Relaxed structures from a DFT study of a single Al adatom at a B step (with a triangular microfacet), with Mg in every second site of its edge, of Al(111)

They can include metastable forms and reference structures, such as a clean host or a free molecule. Learned potentials proposed many of the starting structures, and made any amorphous part.

A clean slab (Al94Mg2), relaxed in r2SCAN+rVV10 with the first 48 atoms held:
96
Lattice="11.284 0 0 0 13.2317 0 0 0 25.3" pbc="T T F"
Al 0 4.811 2
Al 2.821 4.811 2
Al 5.642 4.811 2
Al 8.463 4.811 2
Al 1.411 7.217 2.425
Al 4.231 7.217 2.425
Al 7.053 7.217 2.425
Al 9.874 7.217 2.425
Al 0 9.623 2.851
Al 2.821 9.623 2.851
Al 5.642 9.623 2.851
Al 8.463 9.623 2.851
Al 1.411 12.029 3.276
Al 4.231 12.029 3.276
Al 7.053 12.029 3.276
Al 9.874 12.029 3.276
Al 0 1.203 3.701
Al 2.821 1.203 3.701
Al 5.642 1.203 3.701
Al 8.463 1.203 3.701
Al 1.411 3.609 4.126
Al 4.231 3.609 4.126
Al 7.053 3.609 4.126
Al 9.874 3.609 4.126
Al 0 6.014 4.552
Al 2.821 6.014 4.552
Al 5.642 6.014 4.552
Al 8.463 6.014 4.552
Al 1.411 8.42 4.977
Al 4.231 8.42 4.977
Al 7.053 8.42 4.977
Al 9.874 8.42 4.977
Al 0 10.826 5.402
Al 2.821 10.826 5.402
Al 5.642 10.826 5.402
Al 8.463 10.826 5.402
Al 1.411 0 5.828
Al 4.231 0 5.828
Al 7.053 0 5.828
Al 9.874 0 5.828
Al 0 2.406 6.253
Al 2.821 2.406 6.253
Al 5.642 2.406 6.253
Al 8.463 2.406 6.253
Al 1.411 4.811 6.678
Al 4.231 4.811 6.678
Al 7.053 4.811 6.678
Al 9.874 4.811 6.678
Al 0.003 7.215 7.146
Al 2.818 7.215 7.146
Al 5.645 7.215 7.146
Al 8.46 7.215 7.146
Al 1.411 9.613 7.542
Al 4.231 9.619 7.542
Al 7.053 9.613 7.542
Al 9.874 9.619 7.542
Al 0.002 12.033 7.943
Al 2.819 12.033 7.943
Al 5.644 12.033 7.943
Al 8.461 12.033 7.943
Al 1.411 1.23 8.388
Al 4.231 1.216 8.374
Al 7.053 1.23 8.388
Al 9.874 1.216 8.374
Al 2.822 3.627 8.808
Al 5.641 3.627 8.808
Al 8.464 3.627 8.808
Al 11.283 3.627 8.808
Al 1.411 6.009 9.25
Al 7.053 6.009 9.25
Al 4.231 6.035 9.261
Al 9.874 6.035 9.261
Al 0.002 8.455 9.752
Al 2.819 8.455 9.752
Al 5.644 8.455 9.752
Al 8.461 8.455 9.752
Al 1.411 10.834 10.103
Al 4.231 10.828 10.12
Al 7.053 10.834 10.103
Al 9.874 10.828 10.12
Al 0.004 13.22 10.511
Al 2.817 13.22 10.511
Al 5.646 13.22 10.511
Al 8.459 13.22 10.511
Al 4.231 2.343 10.949
Al 9.874 2.343 10.949
Al 1.411 2.366 10.966
Al 7.053 2.366 10.966
Al 2.828 4.717 11.365
Al 5.635 4.717 11.365
Al 8.47 4.717 11.365
Al 11.277 4.717 11.365
Al 1.411 7.053 11.777
Al 7.053 7.053 11.777
Mg 4.231 7.204 12.029
Mg 9.874 7.204 12.029

A clean slab (Al94Mg2), relaxed in PBEsol with the first 48 atoms held:
96
Lattice="11.3542 0 0 0 13.314 0 0 0 25.4574" pbc="T T F"
Al 0 4.841 2.012
Al 2.839 4.841 2.012
Al 5.677 4.841 2.012
Al 8.516 4.841 2.012
Al 1.419 7.262 2.44
Al 4.258 7.262 2.44
Al 7.096 7.262 2.44
Al 9.935 7.262 2.44
Al 0 9.683 2.868
Al 2.839 9.683 2.868
Al 5.677 9.683 2.868
Al 8.516 9.683 2.868
Al 1.419 12.104 3.296
Al 4.258 12.104 3.296
Al 7.096 12.104 3.296
Al 9.935 12.104 3.296
Al 0 1.21 3.724
Al 2.839 1.21 3.724
Al 5.677 1.21 3.724
Al 8.516 1.21 3.724
Al 1.419 3.631 4.152
Al 4.258 3.631 4.152
Al 7.096 3.631 4.152
Al 9.935 3.631 4.152
Al 0 6.052 4.58
Al 2.839 6.052 4.58
Al 5.677 6.052 4.58
Al 8.516 6.052 4.58
Al 1.419 8.473 5.008
Al 4.258 8.473 5.008
Al 7.096 8.473 5.008
Al 9.935 8.473 5.008
Al 0 10.893 5.436
Al 2.839 10.893 5.436
Al 5.677 10.893 5.436
Al 8.516 10.893 5.436
Al 1.419 0 5.864
Al 4.258 0 5.864
Al 7.096 0 5.864
Al 9.935 0 5.864
Al 0 2.421 6.292
Al 2.839 2.421 6.292
Al 5.677 2.421 6.292
Al 8.516 2.421 6.292
Al 1.419 4.841 6.72
Al 4.258 4.841 6.72
Al 7.096 4.841 6.72
Al 9.935 4.841 6.72
Al 0.001 7.264 7.184
Al 2.838 7.264 7.184
Al 5.678 7.264 7.184
Al 8.515 7.264 7.184
Al 1.419 9.675 7.585
Al 4.258 9.682 7.585
Al 7.096 9.675 7.585
Al 9.935 9.682 7.585
Al 0.002 12.114 7.99
Al 2.837 12.114 7.99
Al 5.679 12.114 7.99
Al 8.514 12.114 7.99
Al 1.419 1.247 8.436
Al 4.258 1.232 8.424
Al 7.096 1.247 8.436
Al 9.935 1.232 8.424
Al 2.841 3.659 8.858
Al 5.675 3.659 8.858
Al 8.518 3.659 8.858
Al 11.352 3.659 8.858
Al 1.419 6.056 9.293
Al 4.258 6.086 9.311
Al 7.096 6.056 9.293
Al 9.935 6.086 9.311
Al 0 8.523 9.808
Al 2.838 8.523 9.808
Al 5.678 8.523 9.808
Al 8.515 8.523 9.808
Al 1.419 10.911 10.168
Al 4.258 10.908 10.184
Al 7.096 10.911 10.168
Al 9.935 10.908 10.184
Al 0.004 0.006 10.572
Al 2.834 0.006 10.572
Al 5.681 0.006 10.572
Al 8.511 0.006 10.572
Al 1.419 2.398 11.029
Al 4.258 2.374 11.015
Al 7.096 2.398 11.029
Al 9.935 2.374 11.015
Al 2.848 4.762 11.425
Al 5.668 4.762 11.425
Al 8.525 4.762 11.425
Al 11.345 4.762 11.425
Al 1.419 7.109 11.824
Al 7.096 7.109 11.824
Mg 4.258 7.264 12.087
Mg 9.935 7.264 12.087

A clean slab (Al94Mg2), relaxed in RPBE with the first 48 atoms held:
96
Lattice="11.4993 0 0 0 13.4841 0 0 0 25.7827" pbc="T T F"
Al 0 4.903 2.038
Al 2.875 4.903 2.038
Al 5.75 4.903 2.038
Al 8.625 4.903 2.038
Al 1.437 7.355 2.472
Al 4.312 7.355 2.472
Al 7.187 7.355 2.472
Al 10.062 7.355 2.472
Al 0 9.807 2.905
Al 2.875 9.807 2.905
Al 5.75 9.807 2.905
Al 8.625 9.807 2.905
Al 1.437 12.258 3.338
Al 4.312 12.258 3.338
Al 7.187 12.258 3.338
Al 10.062 12.258 3.338
Al 0 1.226 3.772
Al 2.875 1.226 3.772
Al 5.75 1.226 3.772
Al 8.625 1.226 3.772
Al 1.437 3.677 4.205
Al 4.312 3.677 4.205
Al 7.187 3.677 4.205
Al 10.062 3.677 4.205
Al 0 6.129 4.638
Al 2.875 6.129 4.638
Al 5.75 6.129 4.638
Al 8.625 6.129 4.638
Al 1.437 8.581 5.072
Al 4.312 8.581 5.072
Al 7.187 8.581 5.072
Al 10.062 8.581 5.072
Al 0 11.033 5.505
Al 2.875 11.033 5.505
Al 5.75 11.033 5.505
Al 8.625 11.033 5.505
Al 1.437 0 5.939
Al 4.312 0 5.939
Al 7.187 0 5.939
Al 10.062 0 5.939
Al 0 2.452 6.372
Al 2.875 2.452 6.372
Al 5.75 2.452 6.372
Al 8.625 2.452 6.372
Al 1.437 4.903 6.806
Al 4.312 4.903 6.806
Al 7.187 4.903 6.806
Al 10.062 4.903 6.806
Al 0.001 7.358 7.278
Al 2.874 7.358 7.278
Al 5.751 7.358 7.278
Al 8.623 7.358 7.278
Al 1.437 9.794 7.678
Al 4.312 9.802 7.679
Al 7.187 9.794 7.678
Al 10.062 9.802 7.679
Al 0.002 12.273 8.081
Al 2.873 12.273 8.081
Al 5.751 12.273 8.081
Al 8.623 12.273 8.081
Al 1.437 1.269 8.54
Al 4.312 1.254 8.528
Al 7.187 1.269 8.54
Al 10.062 1.254 8.528
Al 2.877 3.71 8.969
Al 5.747 3.71 8.969
Al 8.627 3.71 8.969
Al 11.497 3.71 8.969
Al 1.437 6.139 9.418
Al 7.187 6.139 9.418
Al 4.312 6.166 9.428
Al 10.062 6.166 9.428
Al 0.001 8.638 9.947
Al 2.874 8.638 9.947
Al 5.751 8.638 9.947
Al 8.624 8.638 9.947
Al 1.437 11.062 10.277
Al 4.312 11.058 10.295
Al 7.187 11.062 10.277
Al 10.062 11.058 10.295
Al 0.005 0.01 10.699
Al 2.87 0.01 10.699
Al 5.754 0.01 10.699
Al 8.62 0.01 10.699
Al 1.437 2.426 11.169
Al 4.312 2.402 11.156
Al 7.187 2.426 11.169
Al 10.062 2.402 11.156
Al 2.884 4.814 11.57
Al 5.74 4.814 11.57
Al 8.634 4.814 11.57
Al 11.49 4.814 11.57
Al 1.437 7.186 11.994
Al 7.187 7.186 11.994
Mg 4.312 7.336 12.249
Mg 10.062 7.336 12.249
